DFT results

## otherwise bare Si(001)-2×1 surface with a full top layer of Ge atoms, reaction Si (second layer) + Ge (top layer) → Si (top layer) + Ge (second layer) (direct exchange between the top two layers; the two bonded atoms swap places directly, with no adatom or vacancy to help), 2.36 nm² cell
HSE06-D3(BJ)//r2SCAN+rVV10 results
remark: not checked against measurements
energy change of the reaction: 0.33 eV
reaction energy to the product, at the best site found: 0.18 eV